First-principles data

gaseous MoO2Cl2(OH2), name: aquadichlorodioxomolybdenum by G0W0@ωB97X-D3(BJ)//ωB97X-D3(BJ) (remark: not checked against measurements) -> binding energy of occupied level 7 (counted from the highest, with levels of like energy grouped) 12.9 eV, binding energy of occupied level 8 (counted from the highest, with levels of like energy grouped) 14.5 eV, binding energy of occupied level 9 (counted from the highest, with levels of like energy grouped) 14.7 eV, binding energy of occupied level 10 (counted from the highest, with levels of like energy grouped) 14.8 eV, binding energy of occupied level 11 (counted from the highest, with levels of like energy grouped) 15.4 eV, binding energy of occupied level 12 (counted from the highest, with levels of like energy grouped) 17.0 eV